DFT results

Formula  Space group  Functional  Conduction-band effective mass [mₑ]
Zn₃Hg₂PbSe₆  Pmm2  r2SCAN  0.13
Sc₂Sr₂O₅  P4/mmm  r2SCAN  0.75